First-principles data

1. C1 Ge3 Sn1 [#8]: PET-OMAD-S (machine-learned potential) E_form 0.45 eV/atom
2. Pb3 Se2 Sn1 Te2 [#44]: PBEsol E_form -0.40 eV/atom
3. Cu1 Ge1 O3 [#14]: HSE06 E_form -1.26 eV/atom
4. Au4 Ba3 Mg4 [#71]: SevenNet-0 (machine-learned potential) E_form -0.60 eV/atom
5. Ag1 Rh2 Sn2 [#127]: r2SCAN+D3(BJ)-ATM E_form -0.35 eV/atom
6. Ni1 Sb2 [#205]: BEEF-vdW (remark: doubtful: it includes the strain energy of another functional's geometry) E_form -0.12 eV/atom [measured: Ni1 Sb2 (ε, Pnnm): formation enthalpy = -74.1 kJ/mol]
7. Mg1 Pd8 [#139]: PET-OMAD-S (machine-learned potential) E_form -0.22 eV/atom
8. As1 Sc1 Sr1 [#139]: r2SCAN+SOC (remark: doubtful: it includes the strain energy of another functional's geometry) E_form -1.07 eV/atom
9. Al11 Ti5 [#25]: r2SCAN-L (remark: doubtful: it includes the strain energy of another functional's geometry) E_form -0.19 eV/atom
10. Br4 Fr5 I1 [#71]: PET-MAD-S 1.6+D3(BJ) (machine-learned potential) (remark: doubtful: it relaxed to a cell whose proportions differ from the given one's by over 8%) E_form -1.98 eV/atom
11. La2RhSn4 [Amm2]: PET-MAD-S 1.6 (machine-learned potential) E_form -0.81 eV/atom
12. La4 O1 S1 Se4 [#38]: vdW-DF-cx (remark: doubtful: it includes the strain energy of another functional's geometry) E_form -2.38 eV/atom
13. Co1 Ga4 Ir1 Sc2 [#38]: HSE06 (remark: doubtful: it includes the strain energy of another functional's geometry) E_form -0.63 eV/atom
14. Ge1 Ir1 Pd1 [#129]: MACE-MPA-0 (machine-learned potential) E_form -0.26 eV/atom
15. LuFeO₃ orthoferrite: optPBE-vdW (remark: doubtful: it includes the strain energy of another functional's geometry) E_form -2.58 eV/atom
16. C1 Cr4 P3 [#5]: PBEsol E_form -0.14 eV/atom